Q: What does r²SCAN+rVV10//rev-vdW-DF2 give for HN(CH₃)₂(a) → N(CH₃)₂(a) + H(a) on the Mo(111) facet (remark: not checked against measurements)?
A: The reaction energy (each species adsorbed separately) is -0.76 eV.

Q: What does HSE06-D3(BJ)//r²SCAN+rVV10 give for the reaction [C6H4N3]* + Ru(EtCp)2 → EtCp* + [C6H4N3]Ru(EtCp) (Ru(EtCp)2 = bis(ethylcyclopentadienyl)ruthenium) at a full inhibitor layer of benzotriazole (bound by benzotriazole + OH* → C6H4N3* + H2O; 2.1 per nm²), less one molecule per cell, on amorphous SiO₂ with 4.1×10¹⁴ OH/cm² (supercell area of 1.45 nm²) (remark: not checked against measurements; one patch of a glass that a learned potential made; the reference layer relaxed to a lower form; the slab has a lower form)?
A: The reaction energy (from the separated reactants to the adsorbed products) is 1.84 eV.

Q: What does optB88-vdW//rev-vdW-DF2 give for the reaction Ru(acac)* → Ru(CH3C(O)CHC(CH2)O)* + H* on Ru(0001) (acac: acetylacetonate) (remark: this method puts whole depositions too far uphill)?
A: The reaction energy (each species adsorbed separately) is -0.56 eV.

Q: What does optB88-vdW//rev-vdW-DF2 give for the surface reaction cyclo[CCH(O)CHCHCHCH₂](ads) → cyclo[CCH(O)CHCHCHCH](ads) + H(ads) on Rh(211) (remark: not checked against measurements)?
A: The reaction energy (each species adsorbed separately) is -0.24 eV.